DFT results

formula & system & method & remark & ⁷¹Ga C_Q [MHz] & asymmetry parameter η of the electric field gradient tensor \\
\hline
low-density amorphous InGaZnO$_4$ (5.53 g/cm³) & Ga atom (neighbours O at 1.81, 1.83 and 1.88 Å; H at 1.65 Å; nearest metal Ga at 3.11 Å; 1.65 Å from the defect) at an O vacancy holding one H (charge +1; as H on metal; the missing O was bonded to 3 In and 1 Ga; nearest metals Ga at 1.9 Å, In at 2.2 Å, In at 2.4 Å, In at 2.6 Å and Zn at 3.3 Å) & DFT-r2SCAN & such values missed their lab check; a learned potential made the glass; includes a lasting rearrangement of the glass & -14.5 & 0.33 \\